DFT results

PBE0-D3(BJ)/SMD//B3LYP-D4 gives the aqueous-phase reaction of HF2⁻ with GeH2(GeH3)-GeH3 (Ge cluster model) that breaks the Ge-Ge bond (1 further explicit water, etchant at 1 mol/L, direct path with no adduct) (remark: this method missed its lab check; the change with temperature is unreliable; a lower path may exist; with so few waters the barrier may be far off; ωB97M-V's barriers for Ge and SiGe are far above those from measured etch rates) a per-bond log10 TST rate (rate in s⁻¹) for 1 M etchant at T = 80 °C of -10.7.
ωB97M-V/C-PCM//B3LYP-D4 gives the aqueous cleavage of the Si-N bond of Si(CH3)2(NH2)-NHSiH3 (a cluster model of SiCN) by HF with H3PO4 (3 further explicit waters, etchant at 1 mol/L, its parts already together, associative path) (remark: this method missed its lab check; the change with temperature is unreliable; ωB97M-V's Si-N barriers are far below those from measured etch rates) a log10 of the reaction rate per bond in 1/s from the Eyring equation at 80 °C with the preassociated etchant complex at 1 M of 8.2 and a log10 of the reaction rate per bond in 1/s from the Eyring equation at 160 °C with the preassociated etchant complex at 1 M of 7.6.
ωB97M-V/C-PCM//B3LYP-D4 predicts that the aqueous cleavage of the Si-N bond of Si(OH)3-NHSiH3 (a cluster model of silicon nitride) by HF (2 further explicit waters, etchant at 1 mol/L, associative path) (remark: this method missed its lab check; the change with temperature is unreliable; ωB97M-V's Si-N barriers are far below those from measured etch rates) has a per-bond log10 TST rate (rate in s⁻¹) for 1 M etchant at T = 80 °C of 2.5.
r²SCAN-D4/SMD//B3LYP-D4 predicts that Ge–N bond scission by HCl(aq) in the GeF3-NHGe(OH)3 cluster model of an oxidized Ge nitride surface (3 further explicit waters, etchant at 1 mol/L, its parts already together, associative path) (remark: this method missed its lab check; the change with temperature is unreliable; rough, as its top isn't a saddle) has a log10 of the reaction rate per bond in 1/s from the Eyring equation at 80 °C with the preassociated etchant complex at 1 M of 5.8.
r²SCAN-D4/SMD//B3LYP-D4 gives Si–N bond cleavage in Si(NH2)3-NH2 (silicon nitride cluster model) via acid hydrolysis with aqueous H3O⁺ (4 further explicit waters, etchant at 1 mol/L, associative path) (remark: this method missed its lab check; the change with temperature is unreliable; ωB97M-V's Si-N barriers are far below those from measured etch rates) a per-bond log10 TST rate (rate in s⁻¹) for 1 M etchant at T = 80 °C of 6.9 and a per-bond log10 TST rate (rate in s⁻¹) for 1 M etchant at T = 160 °C of 8.4.
PBE0-D3(BJ)/SMD//B3LYP-D4 predicts that Ge-Si bond oxidation in an aqueous medium with H2O2 as the oxidizing agent (SiGe represented by a GeHF2-SiH3 cluster) (3 further explicit waters, etchant at 1 mol/L, multistep oxidation) (remark: this method missed its lab check; the change with temperature is unreliable; ωB97M-V's barriers for Ge and SiGe are far above those from measured etch rates) has a per-bond log10 TST rate (rate in s⁻¹) for 1 M etchant at T = 80 °C of 0.9.
ωB97M-V/C-PCM//B3LYP-D4 gives acidic B–O hydrolysis by H3O⁺(aq) in borosilicate glass modeled as the B(OH)2–OSi(OH)3 cluster (6 further explicit waters, etchant at 1 mol/L, associative path) (remark: this method missed its lab check; the change with temperature is unreliable; probably too high, as the hydronium must stay beside the bond) a per-bond log10 TST rate (rate in s⁻¹) for 1 M etchant at T = 80 °C of 2.1 and a per-bond log10 TST rate (rate in s⁻¹) for 1 M etchant at T = 160 °C of 2.1.
PBE0-D3(BJ)/SMD//B3LYP-D4 gives NH4⁺-assisted Si–Ge cleavage by aqueous HF2⁻ in the Si(GeH3)2(OH)-GeH3 model of SiGe (3 further explicit waters, etchant at 1 mol/L, its parts already together, associative path) (remark: this method missed its lab check; the change with temperature is unreliable; ωB97M-V's barriers for Ge and SiGe are far above those from measured etch rates) a log10 of the reaction rate per bond in 1/s from the Eyring equation at 80 °C with the preassociated etchant complex at 1 M of 1.5.
PBE0-D3(BJ)/SMD//B3LYP-D4 gives the SiF3-NHSiH3 + HF reaction in water (Si–N bond breaking, silicon nitride cluster model) (no further explicit waters, etchant at 1 mol/L, associative path) (remark: this method missed its lab check; the change with temperature is unreliable; ωB97M-V's Si-N barriers are far below those from measured etch rates) a per-bond log10 TST rate (rate in s⁻¹) for 1 M etchant at T = 80 °C of 0.2.
ωB97M-V/C-PCM//B3LYP-D4 predicts that the aqueous oxidation of the Al-P bond of Al(OH)2(H2O)-PH2 (a cluster model of AlP) by Br2 (3 further explicit waters, etchant at 1 mol/L, multistep oxidation) (remark: this method missed its lab check; the change with temperature is unreliable; rough, as its top isn't a saddle; the metal has fewer neighbors than in many solids, so may react far more easily than its film; the metal may hold too few waters; ωB97M-V's barriers on metals are below measured ones) has a per-bond log10 TST rate (rate in s⁻¹) for 1 M etchant at T = 80 °C of 11.9.
PBE0-D3(BJ)/SMD//B3LYP-D4 gives the aqueous cleavage of the Si-Si bond of SiH(SiH3)(OH)-SiH3 (a cluster model of silicon) by F⁻ with NH4⁺ (3 further explicit waters, etchant at 1 mol/L, its parts already together, associative path) (remark: this method missed its lab check; the change with temperature is unreliable) a log10 of the reaction rate per bond in 1/s from the Eyring equation at 80 °C with the preassociated etchant complex at 1 M of 2.1.
r²SCAN-D4/SMD//B3LYP-D4 gives the aqueous cleavage of the Si-H bond of Si(OSiH3)2(SiH3)-H (a cluster model of silicon's native oxide) by NH2O⁻ (3 further explicit waters, etchant at 1 mol/L, associative path) (remark: this method missed its lab check; the change with temperature is unreliable) a per-bond log10 TST rate (rate in s⁻¹) for 1 M etchant at T = 80 °C of 6.8.
ωB97M-V/C-PCM//B3LYP-D4 predicts that the aqueous cleavage of the Ge-Si bond of GeH2(SiH3)-SiH3 (a cluster model of SiGe) by water (4 further explicit waters, in pure water, direct path with no adduct) (remark: this method missed its lab check; the change with temperature is unreliable; a structure keeps a stray imaginary mode; ωB97M-V's barriers for Ge and SiGe are far above those from measured etch rates) has a log₁₀(k_TST/s⁻¹) per bond (pure H₂O, 80 °C) of -20.3 and a log₁₀(k_TST/s⁻¹) per bond (pure H₂O, 160 °C) of -15.5.
ωB97M-V/C-PCM//B3LYP-D4 predicts that the Ti–N bond-breaking step in wet etching of surface-oxidized titanium nitride by aqueous H2O2 (TiF3-NHTi(OH)3 cluster, no O–O scission) (3 further explicit waters, etchant at 1 mol/L, a path on which the metal first binds the new group) (remark: this method missed its lab check; the change with temperature is unreliable; the metal has fewer neighbors than in many solids, so may react far more easily than its film; the metal may hold too few waters; ωB97M-V's barriers on metals are below measured ones; forms with a further bridge, which can be much lower, were left out) has a per-bond log10 TST rate (rate in s⁻¹) for 1 M etchant at T = 80 °C of 8.1.
LC-ωPBE-D3(BJ)/SMD//B3LYP-D4 predicts that the aqueous cleavage of the Si-N bond of Si(NHSiH3)2(NH2)-NH2 (a cluster model of silicon nitride) by H3PO4 (3 further explicit waters, etchant at 1 mol/L, associative path) (remark: this method missed its lab check; the change with temperature is unreliable; rough, as its top isn't a saddle; ωB97M-V's Si-N barriers are far below those from measured etch rates) has a per-bond log10 TST rate (rate in s⁻¹) for 1 M etchant at T = 80 °C of 9.6.
ωB97M-V/C-PCM//B3LYP-D4 gives the aqueous oxidation of the Si-Si bond of Si(OH)3-Si(SiH3)3 (a cluster model of silicon) by HO2⁻ (3 further explicit waters, etchant at 1 mol/L, multistep oxidation) (remark: this method missed its lab check; the change with temperature is unreliable) a per-bond log10 TST rate (rate in s⁻¹) for 1 M etchant at T = 80 °C of 6.8.
ωB97M-V/C-PCM//B3LYP-D4 gives aqueous Si–N bond cleavage in Si(NHSiH3)2(NH2)-NHSiH3 (Si3N4 cluster model) by H2O with the assistance of NH3 (3 further explicit waters, etchant at 1 mol/L, associative path) (remark: this method missed its lab check; the change with temperature is unreliable; ωB97M-V's Si-N barriers are far below those from measured etch rates) a per-bond log10 TST rate (rate in s⁻¹) for 1 M etchant at T = 80 °C of -1.3.
r²SCAN-D4/SMD//B3LYP-D4 gives Si–Si bond cleavage in the silicon cluster model SiHF2-SiH3 by HF2⁻ in the presence of NH4⁺ in aqueous solution (3 further explicit waters, etchant at 1 mol/L, its parts already together, associative path) (remark: this method missed its lab check; the change with temperature is unreliable) a log10 of the reaction rate per bond in 1/s from the Eyring equation at 80 °C with the preassociated etchant complex at 1 M of 2.9.
LC-ωPBE-D3(BJ)/SMD//B3LYP-D4 predicts that the aqueous cleavage of the Hf-O bond of Hf(OH)3-OHf(OH)3 (a cluster model of HfO2) by water (1 further explicit water, in pure water, hydrolysis) (remark: this method missed its lab check; the change with temperature is unreliable; the metal has fewer neighbors than in many solids, so may react far more easily than its film; the metal may hold too few waters; ωB97M-V's barriers on metals are below measured ones; forms with a further bridge, which can be much lower, were left out) has a log₁₀(k_TST/s⁻¹) per bond (pure H₂O, 80 °C) of 6.0 and a log₁₀(k_TST/s⁻¹) per bond (pure H₂O, 160 °C) of 7.3.
r²SCAN-D4/SMD//B3LYP-D4 predicts that Si-O bond breaking by H3PO4 (aqueous, SiO_xN_y cluster model SiF3-OSi(NH2)3) (3 further explicit waters, etchant at 1 mol/L, associative path) (remark: this method missed its lab check; the change with temperature is unreliable) has a per-bond log10 TST rate (rate in s⁻¹) for 1 M etchant at T = 80 °C of 8.9 and a per-bond log10 TST rate (rate in s⁻¹) for 1 M etchant at T = 160 °C of 10.0.
LC-ωPBE-D3(BJ)/SMD//B3LYP-D4 predicts that the aqueous cleavage of the Si-N bond of SiF3-NHSiF3 (a cluster model of silicon nitride) by OH⁻ (3 further explicit waters, etchant at 1 mol/L, associative path) (remark: this method missed its lab check; the change with temperature is unreliable; ωB97M-V's Si-N barriers are far below those from measured etch rates) has a per-bond log10 TST rate (rate in s⁻¹) for 1 M etchant at T = 80 °C of 0.6.
ωB97M-V/C-PCM//B3LYP-D4 gives the aqueous cleavage of the Si-O bond of Si(OH)2-O in the ring Si(OH)2O(SiH2O) (a cluster model of strained SiO2) by F⁻ with NH4⁺ (3 further explicit waters, etchant at 1 mol/L, its parts already together, associative path) (remark: this method missed its lab check; the change with temperature is unreliable) a log10 of the reaction rate per bond in 1/s from the Eyring equation at 80 °C with the preassociated etchant complex at 1 M of 8.4.
r²SCAN-D4/SMD//B3LYP-D4 predicts that the aqueous cleavage of the Zr-N bond of ZrF3-NHZr(OH)3 (a cluster model of the oxidised surface of a nitride of Zr) by acid hydrolysis with H3O⁺ (3 further explicit waters, etchant at 1 mol/L, hydrolysis) (remark: this method missed its lab check; the change with temperature is unreliable; the metal has fewer neighbors than in many solids, so may react far more easily than its film; the metal may hold too few waters; ωB97M-V's barriers on metals are below measured ones; forms with a further bridge, which can be much lower, were left out) has a per-bond log10 TST rate (rate in s⁻¹) for 1 M etchant at T = 80 °C of 4.0 and a per-bond log10 TST rate (rate in s⁻¹) for 1 M etchant at T = 160 °C of 5.7.
ωB97M-V/C-PCM//B3LYP-D4 predicts that HO2⁻-induced Si–O scission in Si(OSiH3)2F-OSiH3 (a cluster mimicking SiO2) in aqueous medium via a pathway that preserves the reagent's O–O bond (3 further explicit waters, etchant at 1 mol/L, associative path) (remark: this method missed its lab check; the change with temperature is unreliable; another of the molecules may react from a side branch more easily) has a per-bond log10 TST rate (rate in s⁻¹) for 1 M etchant at T = 80 °C of 3.1.